Relaxed structures from a DFT study of the etch step SF4(g) → 2 F (each on 1 In) + SF2 (on 1 P) (SF4 breaking its S-F bond) on bare InP(110)

They can include metastable forms and reference structures, such as a clean host or a free molecule. Learned potentials proposed many of the starting structures, and made any amorphous part.

A slab (F4In30P30S), relaxed in r2SCAN+rVV10 with the first 24 atoms held:
65
Lattice="12.4857 0 0 0 11.7716 0 0 0 25" pbc="T T F"
P 2.082 1.655 6
P 6.243 1.657 6.001
P 10.404 1.655 6
P 2.081 7.543 6.002
P 6.243 7.545 6.001
P 10.405 7.543 6.002
In 0 0.414 6.651
In 4.163 0.413 6.651
In 8.323 0.413 6.651
In 0 6.3 6.651
In 4.162 6.301 6.651
In 8.323 6.301 6.651
In 2.083 2.927 8.23
In 6.243 2.928 8.231
In 10.403 2.927 8.23
In 2.08 8.813 8.234
In 6.243 8.815 8.232
In 10.406 8.813 8.234
P 0 4.403 8.308
P 4.162 4.407 8.311
P 8.323 4.407 8.311
P 0 10.293 8.313
P 4.161 10.292 8.313
P 8.325 10.292 8.313
In 4.162 0.022 10.388
In 8.327 0.007 10.397
In 12.482 0.007 10.397
P 2.073 1.506 10.384
P 6.251 1.507 10.384
P 10.404 1.513 10.395
In 4.162 5.899 10.378
In 8.325 5.895 10.392
In 12.484 5.89 10.389
P 2.078 7.39 10.391
P 6.245 7.392 10.39
P 10.406 7.394 10.395
P 4.162 4.348 12.413
P 0.011 4.406 12.471
P 8.313 4.407 12.472
In 2.103 8.847 12.519
In 6.221 8.848 12.519
In 10.405 8.825 12.543
P 0.002 10.298 12.487
P 4.162 10.33 12.455
P 8.322 10.298 12.487
In 2.076 2.881 12.567
In 6.249 2.881 12.567
In 10.405 2.933 12.557
In 4.16 6.214 14.054
In 8.352 6.29 14.136
In 12.457 6.291 14.135
In 0.011 0.427 14.156
In 8.313 0.427 14.155
In 4.162 0.29 14.318
P 2.111 7.502 14.72
P 6.211 7.502 14.719
P 2.086 1.658 14.797
P 6.239 1.659 14.796
P 10.405 1.662 14.783
P 10.405 7.566 14.798
F 4.169 10.583 15.93
S 4.168 8.74 16.606
F 4.168 7.307 17.342
F 3.018 9.253 17.539
F 5.323 9.251 17.534

A slab (F4In30P30S), relaxed in r2SCAN+rVV10 with the first 24 atoms held:
65
Lattice="12.4857 0 0 0 11.7716 0 0 0 25" pbc="T T F"
P 2.082 1.655 6
P 6.243 1.657 6.001
P 10.404 1.655 6
P 2.081 7.543 6.002
P 6.243 7.545 6.001
P 10.405 7.543 6.002
In 0 0.414 6.651
In 4.163 0.413 6.651
In 8.323 0.413 6.651
In 0 6.3 6.651
In 4.162 6.301 6.651
In 8.323 6.301 6.651
In 2.083 2.927 8.23
In 6.243 2.928 8.231
In 10.403 2.927 8.23
In 2.08 8.813 8.234
In 6.243 8.815 8.232
In 10.406 8.813 8.234
P 0 4.403 8.308
P 4.162 4.407 8.311
P 8.323 4.407 8.311
P 0 10.293 8.313
P 4.161 10.292 8.313
P 8.325 10.292 8.313
In 0.004 0.009 10.398
In 4.166 0.015 10.396
In 8.334 0.034 10.377
P 2.084 1.512 10.393
P 6.243 1.519 10.391
P 10.418 1.517 10.391
In 4.146 5.892 10.389
In 8.334 5.892 10.386
In 12.477 5.875 10.399
P 2.068 7.389 10.396
P 6.237 7.372 10.374
P 10.409 7.391 10.395
In 6.274 8.876 12.449
P 8.341 10.326 12.421
P 4.166 4.399 12.465
P 8.331 4.379 12.452
P 12.46 4.385 12.483
In 2.086 8.829 12.539
In 10.396 8.835 12.537
P 0.002 10.298 12.485
P 4.165 10.308 12.487
In 2.068 2.922 12.559
In 6.248 2.897 12.58
In 10.385 2.855 12.602
In 8.469 6.245 14.105
In 0.017 6.29 14.123
In 4.083 6.275 14.125
In 4.154 0.44 14.16
In 12.446 0.411 14.173
In 8.247 0.212 14.347
P 6.294 7.435 14.597
P 10.342 1.591 14.82
P 2.053 1.656 14.787
P 6.226 1.672 14.796
P 2.074 7.572 14.798
P 10.448 7.572 14.795
F 7.924 10.315 15.691
F 5.534 9.929 15.967
S 6.653 9.042 16.647
F 5.576 8.159 17.442
F 6.713 10.091 17.884
